First-principles data

PtPdTe₂ (space group #164), 1/1 superlattice / rev-vdW-DF2 / density of states within about 0.4 eV of the Fermi energy: 0.520 states/eV per atom